Simulation summary

K₂PbSeTe (space group P2₁/m) was studied in HSE06, where its computed band gap equals 1.58 eV.